Compound	System	Method	Remark	Result
polar orthorhombic (Pca21) HfO2	(001) film at 0% biaxial strain, single domain, axis 1 the long one and 3 along the polarization as counted from fluorite	r²SCAN+rVV10	not checked against measurements	elastic stiffness constant C44 99 GPa; elastic stiffness constant C55 100 GPa; elastic stiffness constant C66 143 GPa
theta-Al2O3	vacancy–vacancy defect pair (VAl–VO), charge: -2 e, spin: 1/2, sites: Al (CN 4, avg. Al–O 1.77 Å) and O (CN 3, avg. O–Al 1.83 Å), point group: ~Cs	DD-PBE0 on HSE06 geometries	-	total spin population on the Al atoms 0.65 electrons; total spin population on the O atoms 0.35 electrons
gas-phase dissociative electron attachment e⁻ + Nb(NtBu)(NEt2)3 → Nb(NEt2)3⁻ + NtBu	-	PBE0-D3(BJ)//ωB97X-D3(BJ)	not checked against measurements; the double hybrid and the other functionals disagree	reaction threshold energy from thermochemistry at 0 K 5.18 eV
antimony adatom on free-standing single-layer 1T-ZrSe2	-	rev-vdW-DF2	-	q at EF = E_VBM + Eg/2 1 e